Computed values

Co3Pt2Ni3 (#115) (+1.6% biaxial strain parallel to (001)) was studied in SevenNet-l3i5 (machine-learned potential), where its E_strain equals 5.188 meV per atom and its avg. in-plane stress (+ = tension) equals 4.062 GPa.
Within GGA-PBEsol, HfMoO5 (#12) (under uniaxial strain of -1.6% in the [100] direction) is found to have a lattice parameter a of 7.586 Å and an average nearest-neighbour interatomic distance of 1.866 Å.
CoPt2PdSi4 (#6) was studied in PET-OMat-S (machine-learned potential) (remark: without LO-TO splitting), where its top zone-centre optical mode equals 422 1/cm.
Cu2Al3 (#71) (under uniaxial strain of +0.8% in the [100] direction) was studied in GGA-PBEsol, where its density of states within about 0.2 eV of the Fermi energy equals 0.349 states/eV per atom, its E_strain equals 0.283 meV per atom and its uniaxial stress σ (positive in tension) equals 0.644 GPa.
TiSi2 (Fm-3m) was studied in GGA-PBE, where its magnetization M equals 0.1 μB per atom.
rocksalt germanium selenide was studied in rSCAN, where its E_f equals -0.1 eV/atom. Experiment gives GeSe (Pnma) a formation enthalpy of -50.3 kJ/mol (298.15 K, fluorine combustion calorimetry).
Within r²SCAN, germanium dioxide (#225) (remark: doubtful) is found to have a density of states within about 0.2 eV of the Fermi energy of 0.013 states/eV per atom.
Within GGA-PBE, rubidium cadmium fluoride (#221) (-0.75% biaxial strain parallel to (110)) is found to have a lowest zone-center optical phonon frequency (negative if imaginary) of 54.38 1/cm, a direction-averaged optical dielectric constant of 2.391 and a long-wavelength index of refraction (isotropic average) of 1.546.
Mg2Ge3O8 (#186) was studied in rigid-ion Morse (force field), where its modulus of rigidity (Hill average) equals 67.45 GPa, its Hill Young's modulus EH equals 178.4 GPa, its elastic constant C11 equals 359.0 GPa, its elastic constant C12 equals 136.1 GPa, its elastic constant C13 equals 96.34 GPa and its elastic constant C33 equals 205.4 GPa.
Within r²SCAN, NaLaHfZrO6 (#216) (cell parameters taken from NaLaHfTiO6) (remark: doubtful) is found to have a hole eff. mass (directional harmonic avg.) of 1.384 m_e.
Zn4S3Te (Cm) was studied in GGA-PBEsol (remark: doubtful), where its hole eff. mass (directional harmonic avg.) equals 0.325 m_e.
cubic gallium phosphide was studied in PET-OMAD-S (machine-learned potential), where its K0 equals 78 GPa. When it is measured, the bulk modulus is 88.8 GPa.